First-principles data

| formula | space group | system | method | remark | substitution energy [eV] |
|---|---|---|---|---|---|
| Pt$_2$CuAl$_3$ | P$\bar{4}$m2, #115 | Al-site Ge (next to 4 Pt), on 1 of 12 sublattice sites | PBEsol | - | 0.65 |
| ordered Ba$_{0.5}$Ca$_{0.5}$CuSi | P$\bar{3}$m1, #164 | Si-site Bi, on 1 of 8 sublattice sites | r2SCAN | doubtful | -0.54 |
| MnFe2Ga3 | Cmmm | Ru substituting for Fe, 1 in 12 | PBEsol | - | 0.15 |
| Ta$_4$GaP | P4/mcc, #124 | Ga-site Al, on 1 of 4 sublattice sites | PBEsol | - | 0.31 |